Computed values

Q: What does r2SCAN meta-GGA give for Cu1 Sn3 Zr5 (space group P6_3/mcm, no. 193)?
A: The per-axis rms displacement of Zr atoms from equilibrium at 0 K is 0.038 Å, the per-axis rms displacement of Cu atoms from equilibrium at 0 K is 0.052 Å and the per-axis rms displacement of Sn atoms from equilibrium at 0 K is 0.036 Å.

Task: estimate the r²SCAN+rVV10 result for Ga2 Mg2 S3 Se2 (space group P-3m1, no. 164).
Answer: per-axis rms displacement of Mg atoms from equilibrium at 0 K 0.060 Å, per-axis rms displacement of Ga atoms from equilibrium at 0 K 0.043 Å, per-axis rms displacement of Se atoms from equilibrium at 0 K 0.042 Å and per-axis rms displacement of S atoms from equilibrium at 0 K 0.052 Å

Task: estimate the r²SCAN+rVV10 result for Ba3 S2 Se1 (space group P-3m1, no. 164).
Answer: per-axis rms displacement of Ba atoms from equilibrium at 0 K 0.040 Å, per-axis rms displacement of Se atoms from equilibrium at 0 K 0.046 Å and per-axis rms displacement of S atoms from equilibrium at 0 K 0.057 Å

Task: estimate the r2SCAN meta-GGA result for YBiO4 (space group P2/c).
Answer: per-axis rms displacement of Y atoms from equilibrium at 0 K 0.035 Å, per-axis rms displacement of Bi atoms from equilibrium at 0 K 0.028 Å and per-axis rms displacement of O atoms from equilibrium at 0 K 0.057 Å

Task: estimate the r2SCAN meta-GGA result for Al1 Ba2 O6 Ru1 (space group R-3m, no. 166).
Answer: per-axis rms displacement of Ba atoms from equilibrium at 0 K 0.035 Å, per-axis rms displacement of Al atoms from equilibrium at 0 K 0.045 Å, per-axis rms displacement of Ru atoms from equilibrium at 0 K 0.029 Å and per-axis rms displacement of O atoms from equilibrium at 0 K 0.056 Å

Q: What does r²SCAN+U give for chromium antimonate (CrSbO4) (space group Cmmm, no. 65)?
A: The per-axis rms displacement of Cr atoms from equilibrium at 0 K is 0.035 Å, the per-axis rms displacement of Sb atoms from equilibrium at 0 K is 0.027 Å and the per-axis rms displacement of O atoms from equilibrium at 0 K is 0.052 Å.

Q: What does r2SCAN meta-GGA give for Nb2 O12 Y5 (space group C2/m, no. 12)?
A: The per-axis rms displacement of Y atoms from equilibrium at 0 K is 0.035 Å, the per-axis rms displacement of Nb atoms from equilibrium at 0 K is 0.034 Å and the per-axis rms displacement of O atoms from equilibrium at 0 K is 0.055 Å.

Q: What does r²SCAN+rVV10 give for scandium(III) telluride (Sc2Te3) (space group P2_1/m, no. 11)?
A: The per-axis rms displacement of Sc atoms from equilibrium at 0 K is 0.049 Å and the per-axis rms displacement of Te atoms from equilibrium at 0 K is 0.039 Å.